DFT results

DFT-PBEsol gives BaMnSnSb (Cmcm) a heat of formation of -0.38 eV/atom.
OFR2 predicts that Ta2ZrSi2C5 (P3m1) has a heat of formation of -0.07 eV/atom.
DFT-PBEsol gives Y2ZrO3 (I4/mmm) a heat of formation of -2.77 eV/atom.
DFT-r2SCAN predicts that CoPt8 (I4/mmm) (remark: doubtful: two programs disagree under PBEsol) has a heat of formation of -0.08 eV/atom.
DFT-HSE06 gives Ti2Au2CuZnAl2 (P-4m2) a heat of formation of -0.32 eV/atom.
DFT-PBEsol gives AuAg5 (P4/mmm) a heat of formation of -0.02 eV/atom.
DFT-r2SCAN gives Zr2TaMo3 (P2/m) a heat of formation of 0.08 eV/atom.
vdW-DF-cx gives YPdSn (P-62m) a heat of formation of -0.97 eV/atom.
vdW-DF3-opt1 gives ordered GaAs0.6Sb0.4 (R3m) (remark: doubtful: it includes the strain energy of another functional's geometry) a heat of formation of -0.20 eV/atom.
DFT-PBEsol gives Mn3FeRh2 (P4/mmm) a heat of formation of 0.00 eV/atom.
DFT (LDA) predicts that Mg2PbSe4 (I-42m) has a heat of formation of -0.67 eV/atom.
DFT-r2SCAN predicts that CsVOBr2Cl2 (C2) has a heat of formation of -1.76 eV/atom.
MACE-MPA-0 (machine-learned potential) gives V2Ag3 (I4/mmm) a heat of formation of 0.36 eV/atom.
AM05 gives Ti6Ru2CoNiCu2 (I4mm) (remark: doubtful: it includes the strain energy of another functional's geometry) a heat of formation of -0.37 eV/atom.
DFT (LDA) predicts that TiPd5Si4 (P4/mmm) (remark: doubtful: it includes the strain energy of another functional's geometry) has a heat of formation of -0.41 eV/atom.
DFT-PBEsol predicts that CsBaCO3F (P-6m2) has a heat of formation of -2.47 eV/atom.
DFT-r2SCAN gives CsKPdH2 (R3m) a heat of formation of -0.28 eV/atom.
PET-OMat-S (machine-learned potential) gives Sc2InN (P6_3/mmc) a heat of formation of -1.21 eV/atom.
DFT-HSE06 gives La2PtSi3 (Imm2) a heat of formation of -1.08 eV/atom.
PET-OMat-S (machine-learned potential) predicts that RuAl7 (Fmmm) has a heat of formation of -0.22 eV/atom.
r2SCAN+rVV10 gives BiSb3Se4Te2 (R3m) a heat of formation of -0.23 eV/atom.
vdW-DF-cx predicts that MgGa2SiN4 (I-42m) (remark: doubtful: it includes the strain energy of another functional's geometry) has a heat of formation of -1.06 eV/atom.
DFT-HSE06 gives MnNi2Al3 (P4/mmm) (remark: doubtful) a heat of formation of -0.53 eV/atom.
optB88-vdW gives Tl2SnMg2Te4 (C2/m) (remark: doubtful: it includes the strain energy of another functional's geometry) a heat of formation of -0.55 eV/atom.